slab model of the orthorhombic Pca21 Hf₀.₅Zr₀.₅O₂ (001) surface (free-standing, 6 cation layers), 2 Cl in place of one O at a substitution density of 1 per 26 Å² on each surface, polar axis [001], Hf and Zr occupying alternate planes, face polarity assigned from the original cut | r²SCAN+rVV10 (remark: not checked against measurements; the film left that phase as it relaxed, and what it became depends on the search; rough) | energy of a triplet state above the singlet 3.9 eV
Cu(CH₃)* → Cu* + CH₃* on the Cu(111) surface | optB88-vdW//rev-vdW-DF2 (remark: the same calculation in rev-vdW-DF2 missed its lab check) | activation barrier from the adsorbed reactant 0.51 eV